{"formula": "Cd2Mg2Se3Te", "sg": "R3m, no. 160", "xc": "PBEsol", "lowest zone-center optical phonon frequency (negative if imaginary) [cm⁻¹]": 24.60}
{"formula": "MgHf4N5", "sg": "I4/m", "case": "(100) surface, 10.6 Å film", "xc": "r2SCAN+D3(BJ)-ATM", "electron work function [eV]": 2.46}
{"formula": "Li3NbO4", "sg": "I4/mmm", "xc": "HSE06", "calculated band gap Eg [eV]": 2.69}
{"formula": "S6SnTaTi", "sg": "Cm, no. 8", "case": "neutral V_S (next to 1 Ta and 2 Ti), supercell of 27 atoms", "xc": "r2SCAN", "density of states N(E) averaged over approximately EF ± 0.4 eV [states/eV per atom]": 0.370}
{"formula": "HfV", "sg": "Pm-3m", "xc": "RPA@PBEsol", "remark": "doubtful: it includes the strain energy of another functional's geometry", "alloy formation energy referenced to the Im-3m phases of vanadium and hafnium [meV atom⁻¹]": 58.62}
{"formula": "V2NbGa2", "sg": "P4/mbm", "xc": "HSE06", "density of states N(E) averaged over approximately EF ± 0.4 eV [states/eV per atom]": 0.395}
{"formula": "Ag5Al", "sg": "P4/mmm, no. 123", "case": "neutral Al_i, supercell of 24 atoms", "xc": "r2SCAN+D3(BJ)", "density of states N(E) averaged over approximately EF ± 0.4 eV [states/eV per atom]": 0.226}
{"formula": "N5NbY4 (100) surface", "sg": "I4, no. 79", "case": "11.2 Å slab", "xc": "PET-OMAD-S (machine-learned potential)", "remark": "doubtful", "γ_surf [J/m2]": 1.70}